Computed values

- Zr2Nb3MoN6 (Amm2): DFT-PBEsol formation energy -1.3 eV/atom
- Rh2WO6 (P42/mnm), (001) surface, 13.5 Å film: hybrid DFT (HSE06) (remark: doubtful: this k-mesh is coarse for a metal) electron affinity 3.7 eV
- SiC (P4_2/mnm): GFN1-xTB (tight binding) hole mass (harmonic mean over directions) 1.253 m_e, shear modulus (Hill average) 108.5 GPa, Young's modulus (Hill average) 274.2 GPa, elastic constant C11 343.9 GPa, elastic constant C12 99.65 GPa, elastic constant C13 112.8 GPa; vs measured: SiC (phase not stated): hole mass 1 m_e (mean value), shear modulus 179 GPa (ceramic, 293 K, sintered); SiC (α, P63mc): Young's modulus 414 GPa (ceramic)
- SrH4N2 (Fddd), Sc incorporated on the Sr sublattice, 1 out of 4: DFT (r2SCAN) theoretical widest gap near the Fermi level 2.853 eV, theoretical gap between filled and empty levels 0.000 eV
- La2Pt2Mg (P4/mbm): DFT (r2SCAN) volume 25 Å³/atom
- In3Ga3STe5 (Cm), sheet, 2 layers: r2SCAN+D4 (remark: doubtful) ionization energy 5.2 eV
- Y2AgSe (Cmcm), (110) slab, 7.8 Å slab: DFT (r2SCAN) surface energy 1.2 J/m2
- Nb2W2Se7Te (P1), S incorporated on the Se sublattice (site 3 of 7), 1 out of 14: HSE06+D3(BJ) (remark: doubtful: the cells may differ in a second way, such as a distortion that only some of them made, so their differences needn't come from the stated change) density of states within about 0.4 eV of the Fermi level 0.259 states/eV per atom
- In3AlAsSb3 (Amm2), Ge substituting for As, 1 in 4: DFT-PBEsol substitution energy 0.9 eV
- Co3Sn4 (R-3m), (0001) surface, 8.8 Å film: PBEsol+DMFT largest lasting moment of a d shell in the paramagnet 0.292 μB, largest instantaneous moment of a d shell 1.415 μB, mass enhancement of the quasiparticles 1.412
- BaSrMgIn (F-43m), (110) slab, 8.8 Å slab: EV93 work function 2.5 eV
- ScPdSi (P-6m2), (11-20) slab, 4.2 Å slab: r2SCAN+SOC density of states within about 0.2 eV of the Fermi level 0.608 states/eV per atom